DFT results

Calculations on an In atom (bonded to 6 O; 3.30 Å from the defect) at an O vacancy holding two H (charge 0; as two H on metals; the missing O was bonded to 2 In and 1 Zn; nearest metals In at 2.0 Å, In at 2.4 Å, Zn at 3.2 Å, Ga at 3.3 Å and Ga at 3.6 Å) in non-crystalline InGaZnO4 with r2SCAN (remark: such values missed their lab check, which had only other elements; a learned potential made the glass) yield a quadrupole coupling C_Q of ¹¹⁵In of -216 MHz and a field-gradient asymmetry η of 0.22.

Calculations on an In atom (bonded to 5 O at 2.04 to 2.36 Å) in non-crystalline In2O3 (defect-free, quenched sample 3) with r2SCAN (remark: such values missed their lab check, which had only other elements; a learned potential made the glass) yield a quadrupole coupling C_Q of ¹¹⁵In of 85 MHz and a field-gradient asymmetry η of 0.62.